{"compound": "In2SeS", "space_group": "P1", "method": "HSE06+D3", "remark": "doubtful: it relaxed to a cell whose proportions differ from the given one's by over 8%", "energy of mixing from InSe and InS in the C2/m structure [meV/atom]": 4.579}